Na1 S2 Ti1, (11-20)-oriented film, about 10 Å thick, with potassium in place of the outermost sodium by DFT (r2SCAN) => calculated band gap 0.00 eV
Cu2 La1, (110)-oriented film, about 13 Å thick, with gold in place of the outermost copper by DFT (r2SCAN) => calculated band gap 0.00 eV
Ag3 As1 S4 (space group I-42m) by DFT (PBEsol) => calculated band gap 0.24 eV
Al1 Sn1 V6 (space group Pm-3) by optB88-vdW => calculated band gap 0.00 eV